[revPBE] K4AgAuBiSb (Cm, no. 8) (remark: doubtful: it includes the strain energy of another functional's geometry): E_mix (ref. K4AgAuSb2 and K4AgAuBi2, both C2/m) = 0.876 meV atom⁻¹